Computed values

Compound, Space group, Case, Method, Calculated band gap [eV], lab value
TeSe₂, R3̄m, "two-dimensional (2D) nanosheet, 1-layer slab", HISS, 1.02, -
Hg2InSe, C2/m, -, r2SCAN, 0.00, -
Hf10Ga6N, P-31m, "(11-20) surface, 7.9 Å film", HSE06, 0.00, -
ordered Al₀.₅Ga₀.₅B₂, Immm, -, r2SCAN, 0.00, -
Ti₅Ru₄Cu, P4/m, -, PBEsol, 0.00, -
Ta₂W₅(0001), R3̄m, slab thickness = 6.4 Å, rMS-RPBEl, 0.00, -
ordered Zr₀.₂₅Ti₀.₇₅CoGe, Cm, -, HSE06, 0.00, -
ordered GaAs₀.₅Sb₀.₅, P2₁, -, r2SCAN, 0.00, "GaAs0.5Sb0.5 (alloy, F-43m): band gap = 0.81 eV"
HfTaGe, P4/nmm, -, HSE06, 0.00, -
Hf₂C(110), Fd3̄m, slab thickness = 8.1 Å, HSE06, 0.00, -
BaZrP₂, C2/m, -, r2SCAN, 0.00, -
Ta₃Mo₅(100), I4mm, slab thickness = 4.5 Å, r²SCAN+SOC, 0.00, -